Calculated properties

Within PET-OMat-S (machine-learned potential), the (11-20) surface of B3P2As (P3m1) (6.5 Å film) is found to have a specific surface energy of 1.67 J m⁻². Within DFT (PBEsol), a (100) slab of LaIrAl3 (I4mm, No. 107) (4.3 Å film) is found to have a specific surface energy of 1.41 J m⁻². Within r2SCAN meta-GGA, a (110) slab of BaCaCdAsBi (Cmc21, No. 36) (8.9 Å film) is found to have a specific surface energy of 0.70 J m⁻². Within SevenNet-0 (machine-learned potential), a (001) slab of HfSn2GeO8 (Immm, No. 71) (10.0 Å film) is found to have a specific surface energy of 1.00 J m⁻².